## ScNbPd2Sn2 in Pmn21, No. 31
r2SCAN results
Pugh's ratio B/G: 2.23
longitudinal sound velocity: 5.05 km s⁻¹
vt: 2.67 km s⁻¹
average speed of sound: 2.99 km s⁻¹
TD: 324 K
amorphous limit of the lattice thermal conductivity: 0.77 W m⁻¹ K⁻¹

## La8As3Se4S in R-3m, No. 166
r2SCAN+rVV10 results
intensity reflection coefficient at 450 nm: 25 %
intensity reflection coefficient at 550 nm: 20 %
intensity reflection coefficient at 633 nm: 10 %
intensity reflection coefficient at 650 nm: 9 %

## BaPtZn3 in Imma, No. 74
r2SCAN results
ħω_p (intraband, unscreened): 2.78 eV
lowest principal unscreened plasma frequency: 2.30 eV
lowest-energy plasmon: 10.91 eV
total solar absorptance of an opaque surface: 48 %
visible light transmittance of a 10 nm film: 38 %
hyperbolic bandwidth: 0.00 eV

## YIrSi2 in Immm, No. 71
r2SCAN results
formation energy: -1.0 eV atom⁻¹

## MgRhGa in I4mm
r2SCAN results
volume: 15 Å³/atom

## Nb2Co5GaB2 in P4/mbm, No. 127
r2SCAN results
intraband plasma frequency: 2.74 eV
root-mean-square Fermi velocity: 2.37 ×10⁵ m/s
λ × ρ0: 17.6 ×10⁻¹⁶ Ω m²
ωp,min: 2.22 eV
maximum Drude plasma frequency: 3.56 eV
ρ0λ along the best axis: 10.6 ×10⁻¹⁶ Ω m²

## Sc2Rh5SnGe2 in P4/mbm
r2SCAN results
formation energy: -0.8 eV atom⁻¹

## C14H17NO3 in Cc, No. 9
r2SCAN+rVV10 results
C 2p orbital occupancy per atom: 2.8
VBM-referenced center of mass of the occupied C 2p partial DOS: -5.17 eV
H 1s orbital occupancy per atom: 0.7
VBM-referenced center of mass of the occupied H 1s partial DOS: -5.78 eV
O 2p orbital occupancy per atom: 4.7
VBM-referenced center of mass of the occupied O 2p partial DOS: -3.97 eV